With DFT-LDA, we obtain for substitutional B on the F site in silver subfluoride (Ag2F) in P-3m1, trigonal (1 in 9) a DOS within ~0.4 eV of E_F of 0.183 states/eV per atom. Calculations on a (001) slab of orthorhombic chromium monoboride (14.5 Å film) with DFT (PBEsol) yield an avg. NN distance r_NN of 1.941 angstrom, a slab thickness d between the centres of the outermost atoms of 13.03 angstrom and a minimum atomic pair distance r_min of 1.741 angstrom. Calculations on Cl substituting for S (site 3 of 3) in Hf2S3Se in P3m1 (1 in 12) with PBE+D3(BJ) (remark: doubtful) yield a net spin magnetization integrated over the cell of 0.294 μ_B and a max. atomic spin moment m_s of 0.029 μ_B. With vdW-DF2, we obtain for the (001) surface of Mo2Fe in Fmmm (19.3 Å film) a DOS within ~0.2 eV of E_F of 0.859 states/eV per atom, a spin polarization ratio near the Fermi energy of 2.47 % and a max. atomic spin moment m_s of 2.285 μ_B. With DFT (PBE), we obtain for ordered YHfZr0.5Ti1.5 in Fmm2, orthorhombic an average distance d_avg from Ti to the 12 nearest atoms of 3.189 angstrom. With DFT-LDA, we obtain for a (100) slab of ordered Hf0.5Zr0.5Si2 in Pmma, orthorhombic (7.3 Å film) (remark: doubtful: it includes the strain energy of another functional's geometry) a specific surface energy of 1.83 J/m^2. In experiments on ZrC (rocksalt, Fm-3m), the density is 6.5 g/cm³ (298 K). With DFT (PBEsol), we obtain for B3 zirconium carbide a unit-cell parameter a of 5.044 angstrom, a ρ of 5.343 g/cc, an avg. NN distance r_NN of 2.184 angstrom and an average distance d_avg from Zr to the 4 nearest atoms of 2.184 angstrom. With DFT (PBEsol), we obtain for Mg3Zn2CdS3Se3 in P31m a harmonic mean of the directional hole effective masses of 0.341 m₀, a Hill-averaged shear modulus G_H of 19.29 GPa, an E_VRH of 52.18 GPa, a maximum zone-centre phonon frequency ω_max of the modelled cell of 342.4 cm^-1, a ΔE_mix vs. P3m1 MgCdSSe and P3m1 MgZnSSe of -4.957 meV atom⁻¹ and a Poisson's ratio (Hill) of 0.352.